DFT results

compound; system; method; remark; result
low-density amorphous InGaZnO4 (5.53 g/cm³); "O atom (neighbours Ga at 2.12 Å (which has 5 O), In at 2.12 Å (6 O), In at 2.17 Å (5 O), In at 2.18 Å (4 O); 3.75 Å from the defect) at an O vacancy holding one H (charge 0; as H on metal; the missing O was bonded to 4 In; nearest metals In at 2.1 Å, In at 2.2 Å, In at 2.6 Å, In at 2.7 Å and Ga at 3.6 Å)"; HSE06 on r2SCAN geometries; "a learned potential made the glass; this form is never the stable one in HSE06"; "local s spin magnetization inside the PAW sphere 0.004 electrons; p-orbital spin population in the atom's PAW sphere 0.051 electrons"
α-cristobalite SiO2(101) surface with 4.9 single silanol groups per nm²; "surface O atom (bonded to Si, and to Si of the adsorbate; level with the adsorbate-free surface's top heavy atom) beside the adsorbed product of the step O-H* + SiMe3(NC4H8) → O-SiMe2(NC4H8)* + CH4, adsorption density 0.61 nm⁻²"; r2SCAN on r2SCAN+rVV10 geometries; the product may have lower forms; "O Bader charge (ground state) -1.63 e; atoms-in-molecules (AIM) charge on O with the core vacancy present and its charge counted -0.91 e"